| Crystal | Space group | System | Functional | Remark | P 2p binding energy shift with respect to the pristine bulk [eV] |
|---|---|---|---|---|---|
| cubic indium phosphide | F-43m | boron–hydrogen defect pair (B_In–H_i), charge -1, atom: P with 1 B at 2.05 Å and 3 In at 2.57 to 2.60 Å, 2.0 Å from the defect | HSE06 ΔSCF on r2SCAN geometries | such values missed their lab check, which had only other elements; one k-point can split like atoms by about 0.3 eV | -0.02 |
| zinc-blende GaP | F-43m | Ru on Ga's site, charge +1, atom: P with 1 Ru at 2.27 Å and 3 Ga at 2.41 Å, 2.3 Å from the defect | PBEsol ΔSCF on r2SCAN geometries | such values missed their lab check, which had only other elements; one k-point can split like atoms by about 0.3 eV | 0.48 |